Computed values

Task: estimate the HSE06 hybrid DFT result for LiCd2GaSe3S [Cm] (remark: doubtful: it includes the strain energy of another functional's geometry).
Answer: energy of mixing from LiCd2GaS4 and LiCd2GaSe4 in the I-42m structure 3.091 meV/atom